DFT results

formula	space group	theory	remark	E_onset (direct absorption, α = 1/μm) [eV]	computed blueshift of the absorption onset from the bandgap [eV]	E_onset (direct absorption, α = 10/μm) [eV]	coefficient of direct absorption for 589 nm light [per μm]	limiting efficiency of a 0.5-micrometre-thick solar cell based on the direct absorption spectrum [%]
Cd3GeCl8	R-3m	r²SCAN+rVV10 shifted to the HSE06 gap	-	4.64	0.83	4.85	0.00	0.0
OsMg2CaH8	P-3m1	r²SCAN shifted to the HSE06 gap	-	4.86	0.79	5.03	0.00	0.0
C16H9MnO6	P-1	r²SCAN+rVV10 shifted to the HSE06 gap	-	3.59	0.05	3.68	0.00	0.9
AlTlSi3O8	P-1	r²SCAN shifted to the HSE06 gap	-	6.11	0.13	6.20	0.00	0.0
PrCsS2	R-3m	r²SCAN+rVV10 shifted to the HSE06 gap	4f levels left out	3.40	0.39	3.56	0.00	1.5
BeCaCl4	I41/amd	r²SCAN shifted to the HSE06 gap	-	7.49	0.02	7.55	0.00	0.0
beta-K2SO4-type ZnRb2Br4	-	r²SCAN+rVV10 shifted to the HSE06 gap	-	5.05	0.09	5.75	0.00	0.0
CsLiSO4	P21/c	r²SCAN shifted to the HSE06 gap	-	8.36	1.10	8.69	0.00	0.0
RbTl3Br4	Cmmm	r²SCAN+rVV10 shifted to the HSE06 gap	-	3.18	0.09	4.03	0.00	2.8
YGaNpO6	P-31c	r²SCAN shifted to the HSE06 gap	-	3.83	0.05	4.67	0.00	0.2
GaAlCrF6	C2	r²SCAN+U shifted to the HSE06 gap	-	4.33	0.10	7.04	0.00	0.0
Hg3ZrSe2F6	P-3m1	r²SCAN shifted to the HSE06 gap	-	4.85	0.40	4.99	0.00	0.0
MgCuKSe2	P2/c	r²SCAN+rVV10 shifted to the HSE06 gap	-	3.45	0.23	4.14	0.00	1.5
Sc3AmB4O12	C2	r²SCAN shifted to the HSE06 gap	-	3.60	0.04	7.67	0.00	0.5
MgSe2O6F2	P-3	r²SCAN+rVV10 shifted to the HSE06 gap	-	6.19	0.28	6.81	0.00	0.0
FeCs2Br4	P-1	r²SCAN+U+rVV10 shifted to the HSE06 gap	-	3.81	0.23	4.88	0.00	0.3